Computed values

[r2SCAN on HSE06 geometries] hexagonal gallium nitride, missing Ga atom paired with substitutional B on the Ga site (v_{Ga}–B_{Ga}), charge 0, spin 3/2, about C1 symmetry, nucleus: N with 3 Ga at 1.92 to 1.93 Å, 3.61 Å from the atom with the most spin: quadrupole coupling eQVzz/h of ¹⁴N = 3.44 MHz, net spin on the atom (in its Voronoi cell) = 0.755 electrons
[r2SCAN + Boltzmann transport with electron-phonon scattering] LaNi2Si (#166) (remark: this method missed its lab check on Hall coefficients for a constant mean free path; so anisotropic that a polycrystal's value can lie far from the mean): ordinary weak-field Hall coefficient at 295 K (negative if electron-like) (field along a) = 2.47 ×10⁻¹⁰ m³/C, ordinary weak-field Hall coefficient at 295 K (negative if electron-like) (field along c) = 2.73 ×10⁻¹⁰ m³/C, ordinary weak-field Hall coefficient at 295 K (negative if electron-like) (averaged over directions) = 2.56 ×10⁻¹⁰ m³/C, phonon-limited Hall mobility at 295 K (from the means over directions) = 16 cm²/(V s)
[scalar-relativistic PBE0] an isolated pair of neutral B and Pb atoms, lowest electronic state found, relative to the separate atoms (remark: not checked against measurements): interaction energy (0.2 Å apart) = 6522.0 eV, interaction energy (0.25 Å apart) = 4058.8 eV, interaction energy (0.3 Å apart) = 2678.7 eV, interaction energy (0.35 Å apart) = 1824.3 eV, interaction energy (0.4 Å apart) = 1282.6 eV, interaction energy (0.45 Å apart) = 930.7 eV
[HSE06-D3(BJ) on r2SCAN+rVV10 geometries] parallel bilayer PtSe2 with AbC BcA stacking, sites lettered from the bottom, anions in capitals (remark: not checked against measurements; sensitive to the layer spacing, which this method didn't relax): energy relative to AbC AbC stacking = 71.44 meV per unit cell
[scalar-relativistic r2SCAN] neutral Ni atom interacting with a neutral Ga atom in vacuum, lowest electronic state found, spin-unrestricted: expectation value of S² (1.2 Å apart) = 0.76, expectation value of S² (1.3 Å apart) = 0.76, expectation value of S² (1.4 Å apart) = 0.76, expectation value of S² (1.5 Å apart) = 0.76, expectation value of S² (1.6 Å apart) = 0.76, expectation value of S² (1.8 Å apart) = 0.76
[PBEsol on r2SCAN geometries] excess Mo atom in non-crystalline Hf41Si11N48, relaxed from the largest voids, mean over sites (remark: not checked against measurements; a learned potential made the glass): solution energy (against bulk Mo) = 0.94 eV
[ωB97M-V//ωB97X-D3(BJ)] gas-phase dissociative electron attachment e⁻ + Ni(CO)(CNMe) → Ni(CO)⁻ + CNMe, CNMe: methyl isocyanide (remark: not checked against measurements): thermochemical threshold energy at 0 K = 1.52 eV
[r2SCAN+rVV10//rev-vdW-DF2] CH3C(CH)OH on the (111) surface of rhodium (remark: the same calculation in rev-vdW-DF2 missed its lab check; the slab's lower magnetic state isn't used): formation energy (against CH4(g), H2O(g) and H2(g)) = 2.44 eV
[HSE06 ΔSCF on r2SCAN+rVV10 geometries] surface-hydroxylated m-HfO2(-111) (2.3 OH_t and 2.3 OH_br per nm²), I atom (bonded to Hf) of intact adsorbed HfI4, coverage 0.76 per nm² (remark: not checked against measurements; at best metastable, as a reacted form is lower; a bond of the surface opens): core-level I 3d5/2 binding-energy shift (relative to I bonded to Hf in gaseous HfI4) = -1.51 eV
[HSE06 (partly with r2SCAN force constants) + T-matrix and Boltzmann transport] diamond cubic Si (Fd-3m), interstitial C, neutral, 1e20 defects/cm³ (remark: the same calculation in r2SCAN missed its lab check; rough, as its electronic state depends on the k-points; rough, as an atom is too loosely held to be harmonic): lattice thermal conductivity at 300 K (free paths limited by boundaries to 20 nm) = 13.1 W/(m K), lattice thermal conductivity at 300 K (free paths limited by boundaries to 100 nm) = 24.0 W/(m K), lattice thermal conductivity at 300 K (free paths limited by boundaries to 1000 nm) = 35.4 W/(m K)
[r2SCAN+rVV10] otherwise hydrogen-passivated Si0.25Ge0.75(001)-2×1 surface, band of the antisymmetric deformation of GeH3 bonded to Si (4 modes per cell) at the reacting site after the step Ge2H6(g) → GeH3* + GeH3* (at the two atoms of one dimer (bare Si and bare Si)), 2.5 nm² cell (remark: the product may have lower forms): harmonic wavenumber of the band's lowest mode = 875 cm-1, harmonic wavenumber of the band's highest mode = 881 cm-1
[r2SCAN+rVV10] Mo(110) clean surface, reaction OMe* → H2C=O* + H* (ligand's decomposition on a metal; following MeOH → OMe* + H), 1.12 nm² cell (remark: not checked against measurements): reaction energy = 0.15 eV, reaction energy (to the product, at the best site found) = -0.34 eV
[r²SCAN] amorphous form of Ga2O3, O atom (bonded to 3 Ga; 3.46 Å from the defect) at an O vacancy (charge 0; the missing O was bonded to 3 Ga; nearest metals Ga at 1.2 Å, Ga at 1.9 Å, Ga at 2.5 Å, Ga at 3.3 Å and Ga at 3.4 Å) (remark: not checked against measurements; a learned potential made the glass; includes a lasting rearrangement of the glass; with the core hole its sign may differ): initial-state O 1s binding-energy shift (relative to its element's mean in the defect-free film) = 0.37 eV, initial-state O 1s binding-energy shift (relative to the same atom without the defect) = -0.46 eV
[transition-state theory on r2SCAN+rVV10] isolated Mo adatom at the A-type step (square microfacet) of Ir(111) (remark: this method missed its lab check on barriers): rate per path of descending the step by a hop (25 °C) = 0.0046 s⁻¹, rate per path of descending the step by a hop (100 °C) = 4.8 s⁻¹, rate per path of descending the step by a hop (250 °C) = 13000 s⁻¹, rate per path of descending the step by a hop (400 °C) = 1.1e+06 s⁻¹
[PBEsol + defect scattering theory] Al8Mo3 (#12), interstitial Al (Al_{i}), cell with β = 101° (remark: not checked against measurements; only the initial slope, as a whole at.% may add far less; may not be converged with the cell's size; a host atom left its site as it relaxed; another form has nearly the same energy): residual resistivity in the dilute limit (averaged over directions) = 16600 μΩ cm per at.%
[ωB97M-V/SMD//B3LYP-D4] Si–C scission (cluster: SiF3-CH3, model for: low-k SiCOH, etchant: aq. F⁻), 2 further explicit waters, etchant at 1 mol/L, associative path (remark: this method missed its lab check): Gibbs energy barrier at 25 °C (largest rise from the reactants or any minimum reached first) = 129.9 kJ/mol, log10 of the Eyring rate per bond in s⁻¹ (25 °C, 1 mol/L of etchant) = -10.0, log10 of the second-order Eyring rate constant per bond in L mol⁻¹ s⁻¹ (25 °C, dilute limit) = -6.2
[HSE] C DB with three Si nearest neighbours near the interface of SiO2/4H-SiC, polar faces, 0.8 Å into the 4H-SiC from interface 2, the C face, (000-1), of 4H-SiC against SiO2, total charge +1, reaction: among the atoms of C-H + H in a bond of the channel, a step that breaks C-H and Si-H and forms C-H and C-Si (remark: one path at one site in one model; a more direct path may be much lower; this method missed its lab check): energy of the transition state relative to the neutral dangling bond alone, H2 in the gas and a hole at the valence edge of 4H-SiC = -0.99 eV
[HSE06 at r2SCAN's lattice] IGZO (#10), substitutional Mg on the Zn site (Mg_{Zn}), Ga and Zn ordered in rows, charge 0, Cs symmetry: mean distance from Mg to 4 O neighbours (for the defect's Mg) = 1.982 Å
[LC-ωPBE-D3(BJ)/SMD//B3LYP-D4] Si(OH)3(NH2) + H2O reaction yielding NH3 + Si(OH)4 in water, undissociated molecules at 1 mol/L in pure water, no explicit solvent (remark: checked against only a few measurements): Gibbs energy of reaction at 25 °C = -41.1 kJ/mol
[scalar-relativistic r2SCAN] neutral Mg atom interacting with a neutral Cd atom in vacuum, lowest electronic state found, spin-unrestricted: expectation value of S² (3 Å apart) = 0.00
[harmonic transition-state theory on rev-vdW-DF2] H-transfer step from adsorbed CH3CH(CH)NC(CH3)NCH(CH2)CH3 to the Co(0001) surface, CH3CH(CH)NC(CH3)NCH(CH2)CH3* → CH3CH(CH)NC(CH3)NCH(CH)CH3* + H* (remark: this method missed its lab check on barriers): log10 of the forward rate constant in s⁻¹ (200 °C) = 8.6, log10 of the forward rate constant in s⁻¹ (300 °C) = 9.4, log10 of the forward rate constant in s⁻¹ (400 °C) = 10.0, log10 of the backward rate constant in s⁻¹ (300 °C, per site at unit coverages) = 6.3
[ωB97M-V//r2SCAN+rVV10] MgCl2(10-14), reaction Mg* + 2 Cl* + 2 HBr(g) → Mg vacancy + MgBr2(g) + 2 HCl(g) at a top Mg atom (originally bonded to 5 Cl), 1.56 nm² cell (remark: r2SCAN+rVV10 missed its lab check on which materials etch): overall reaction energy per atom removed = 3.21 eV
[ωB97X-D3(BJ)] gaseous FeCl(CO)3⁺, quintet, cation of: tricarbonylchloroiron: zero-point energy = 0.629 eV, lowest harmonic wavenumber = 39 cm-1, highest harmonic wavenumber = 2344 cm-1
[transition-state theory on CCSD(T)//PBE0-D3(BJ)] gas-phase reaction PbEt2 → PbHEt + C2H4 (remark: not checked against measurements; the saddle lies below the separated products): log10 of the high-pressure rate constant in s⁻¹ (200 °C) = 1.9, log10 of the high-pressure rate constant in s⁻¹ (300 °C) = 3.9, log10 of the high-pressure rate constant in s⁻¹ (400 °C) = 5.3
[r²SCAN] α-quartz silica (#154), substitutional As on the O site (As_{O}), net spin 1 μB at charge 0 and 0 μB at charge -1 (remark: a lower state was found): mass-weighted displacement ΔQ between the charge states (0/-1) = 1.82 amu^½ Å, largest displacement of an atom between the charge states (0/-1) = 0.14 Å
[HSE06 on r2SCAN geometries] non-crystalline In-Ga oxide of metal composition In:Ga = 2:1, O atom (bonded to 4 In at 2.10 to 2.43 Å), defect-free, quenched sample 1 (remark: such values missed their lab check; a learned potential made the glass): quadrupole coupling C_Q of ¹⁷O = 2.70 MHz
[PBE0-D3(BJ)//ωB97X-D3(BJ)] gas-phase ion-pair formation e⁻ + GaMe3(NH3) → GaMe3⁻ + NH3⁺ + e⁻ (remark: not checked against measurements): thermochemical threshold energy at 0 K = 10.81 eV
[r²SCAN] Al substituting for Ru at the Σ9 (221)[1-10] symmetric tilt grain boundary in CsCl-type RuAl, one antisite atom per 0.80 nm² (remark: not checked against measurements): Rice-Wang change in the work of separation per antisite atom (negative if embrittling) (antisite atom at its most stable site on either fracture surface) = -0.86 eV, change in the work of separation per area (antisite atom at its most stable site on either fracture surface) = -0.17 J/m², free-surface segregation energy from a substitutional site in bulk RuAl (negative if bound) (antisite atom at its most stable site on either fracture surface) = -1.68 eV
[optB88-vdW//r2SCAN+rVV10] clean (001) surface of C54-TiSi2, reaction MoOF4 → MoF4* + O* (with further changes of bonds), 1.57 nm² cell (remark: r2SCAN+rVV10 missed its lab check on barriers; a higher saddle may lie on the way; a lower path may exist; its electronic state is in doubt; other bonds change too; the slab has a lower form): transition-state energy (relative to the separated reactants) = -4.10 eV, largest barrier from a minimum on the path itself = 0.10 eV
[r²SCAN] hafnon (hafnium silicate), substitutional As on the Hf site (As_{Hf}): Bader charge of the As atom (defect charge +1) = 2.64 e, Bader charge of the As atom (defect charge -1) = 1.88 e, Bader charge of the As atom (defect charge -2) = 1.34 e, Bader charge of the As atom (defect charge -3) = 0.89 e
[r2SCAN ΔSCF] rutile SnO2 (P42/mnm), Nb on Sn's site next to Zn on Sn's site, charge -1, atom: Nb with 6 O at 1.87 to 2.11 Å, part of the defect (remark: such values missed their lab check, which had only other elements): core-level Nb 3d binding-energy shift (relative to Nb on Sn's site at charge +1) = -1.20 eV, initial-state part of the Nb 3d shift (relative to Nb on Sn's site at charge +1) = -1.31 eV, final-state (screening) part of the Nb 3d shift (relative to Nb on Sn's site at charge +1) = 0.11 eV
[LAK with a full core hole on r2SCAN geometries] amorphous In-Ga-Zn-O (In:Ga:Zn = 1:3:6), O atom (neighbours Ga at 1.86 Å (which has 4 O), Zn at 1.92 Å (3 O), Zn at 2.13 Å (4 O), In at 2.29 Å (6 O); 2.5 Å from the defect) at an O vacancy (charge +2; the missing O was bonded to 1 Ga and 3 Zn; nearest metals Zn at 2.2 Å, Ga at 2.5 Å, Zn at 2.6 Å, Zn at 2.7 Å and Zn at 3.4 Å), 1 eV broadening, energy scale calibrated to ZnO's measured peak (remark: such values missed their lab check; a learned potential made the glass): onset of the O K-edge absorption (where the cross-section reaches 0.25 Mb) = 532.17 eV, centroid of the O K-edge absorption (over 528 to 548 eV) = 538.82 eV, peak energy of the O K-edge absorption (1st of 4 peaks) = 533.9 eV, peak energy of the O K-edge absorption (2nd of 4 peaks) = 539.8 eV, peak energy of the O K-edge absorption (3rd of 4 peaks) = 543.2 eV, peak energy of the O K-edge absorption (4th of 4 peaks) = 545.9 eV